DFT results

With PBEsol, we obtain for AgZnAsSe4 (I-4) a min. optical phonon freq. at Γ (imag. as negative) of 48.12 1/cm.

Calculations on cubic BaSrCrTaO6 (F-43m, #216) (at 4 GPa) with PBEsol (remark: not the ground state) yield a min. optical phonon freq. at Γ (imag. as negative) of 70.51 1/cm.

With r²SCAN+rVV10, we obtain for HfWS2Te2 (P3m1) a min. optical phonon freq. at Γ (imag. as negative) of 16.73 1/cm.

Calculations on tetragonal YPt2Pd (P4/mmm, #123) with PBEsol yield a min. optical phonon freq. at Γ (imag. as negative) of 118.3 1/cm, a basal-plane ρe-ph at 300 K of 12.87 μΩ·cm, a phonon-induced electrical resistivity in the c direction at 300 K of 14.79 μΩ·cm, an electron-phonon coupling parameter of 0.240 and a 300 K electron mean free path of 11.87 nm.